DFT results

[linear response in PBEsol] TbSc4S5 in No. 166: total EPC strength = 0.71
[linear response in PBEsol] PtGa in No. 62: total EPC strength = 0.42
[linear response in PBEsol] Ac2AgGa7 in P-4m2: total EPC strength = 0.29
[linear response in r2SCAN] Sn6As2P3S in Cmmm: total EPC strength = 0.84
[linear response in PBEsol] LaScCo4B4 in No. 123: total EPC strength = 0.22
[linear response in r2SCAN] Li5TlB4 in No. 25: total EPC strength = 0.61
[linear response in PBEsol] B2 RuAl in No. 221: total EPC strength = 0.36
[linear response in r2SCAN] Y4B5C4 in Immm: total EPC strength = 0.62
[linear response in PBEsol] CaSiH in No. 166: total EPC strength = 0.30
[linear response in PBEsol] Cd3In in No. 221: total EPC strength = 0.65
[linear response in r2SCAN] Hf3Rh3Ge2Si in No. 189: total EPC strength = 0.88
[linear response in PBEsol] CaRh2B2N in No. 139: total EPC strength = 0.35
[linear response in PBEsol] MgIr2 in P63/mmc: total EPC strength = 0.57
[linear response in r2SCAN] L12 YAl3: total EPC strength = 0.25
[linear response in PBEsol] SrAu2Si2 in No. 129: total EPC strength = 0.49
[linear response in PBEsol] La4InAl3 in No. 38: total EPC strength = 0.29
[linear response in PBEsol] YZn5 in No. 191: total EPC strength = 0.42
[linear response in PBEsol] TlPb3 in Pm-3m: total EPC strength = 1.06
[linear response in PBEsol] La5AcIn2 in No. 139: total EPC strength = 1.57
[linear response in PBEsol] B2 ScAl: total EPC strength = 0.17
[linear response in PBEsol] Mg2TlPb in No. 225: total EPC strength = 0.89
[linear response in PBEsol] Nb6PbSb in Pm-3: total EPC strength = 0.98